Calculated properties

Ti2HfCN2 (space group I4/mmm); GGA-PBE; average DOS within approximately ±0.2 eV of the Fermi level 0.370 states/eV per atom
ordered In0.5Ga0.5 (space group Aem2), uniaxially strained by +1.2% along [001]; r²SCAN; volume 24.1 Å³/atom
cubic cesium antimonide, (110) in-plane biaxial strain of +0.8%; PET-OMAD-S (machine-learned potential); strain energy 0.234 meV atom⁻¹; average in-plane stress (tensile positive) 0.084 GPa
CdFeNb2O7 (cadmium iron niobium oxide) (space group Ima2); r²SCAN; magnetic moment 0.00 μ_B/atom
Y2MnCoPb2 (space group P-4m2); MACE-MPA-0 (machine-learned potential); VRH shear modulus G 22.22 GPa; Young's modulus E in the Hill approximation 58.91 GPa; c11 85.26 GPa; c12 32.27 GPa; c13 47.60 GPa; c33 82.34 GPa
TiMo3N4 (titanium molybdenum nitride) (space group P-6m2); r²SCAN; unit-cell edge length a 2.848 Å; unit-cell parameter c 11.32 Å; mass density 8.179 g/cm³; mean distance to the closest neighbouring atom 2.142 Å; shortest bond length from N to its first coordination sphere 2.125 Å; longest N bond length in the first coordination shell 2.249 Å
rhombohedral perovskite cesium germanium tribromide; GGA-PBEsol; calculated energy band gap 0.41 eV
ordered Ta0.5Nb0.5C (space group P4/mmm); GGA-PBEsol; volume 11.0 Å³/atom